First-principles data

[Fe(H2O)6]^3+ + C3H3N2^- <=> [Fe(C3H4N2)(OH)(H2O)4]^2+ + H2O (aqueous) (ligand, in any protonation state: pyrazole) was studied in ωB97M-V/SMD//B3LYP-D4 with no outer waters (remark: this method missed its lab check; the method's mean absolute error on like measurements is 8.1 log units), where its lg K for complex formation at 25 °C equals 29.4 and its standard reaction free energy ΔG° at 25 °C equals -167.8 kJ mol⁻¹. Within optB88-vdW//rev-vdW-DF2, the reaction Ir(MeCp)(chd)* → Ir(cyclo[C(CH2)CHCHCHCH])(chd)* + H* on Ir(111) precovered with 5.6 NH per nm² (1.61 nm² cell, chd: 1,3-cyclohexadiene) (remark: the same calculation in rev-vdW-DF2 missed its lab check on clean surfaces' barriers; the layer has a lower arrangement that the search missed; the barrier may be too high, as the path starts above the reactants' lowest state; the search may have missed a lower arrangement of the layer; it binds differently on the clean surface) is found to have an ETS(covered) − ETS(clean), both relative to the gas phase of 0.74 eV. Within rev-vdW-DF2, CHCHC(CCH)CHC(a) → CHCC(CH)CHC(a) + CH(a) on the ruthenium (10-15) surface (remark: not checked against measurements) is found to have a reaction energy at infinite separation of the adsorbed species of -0.04 eV. As(NMe2)3 adsorbed on α-cristobalite SiO2(101) with 4.9 single silanols per nm² (coverage 0.61 per nm², intact) was studied in RPBE-D3//r2SCAN+rVV10 (remark: the same calculation in r2SCAN+rVV10 missed its lab check), where its E_ads (negative for stable adsorption) equals -0.94 eV.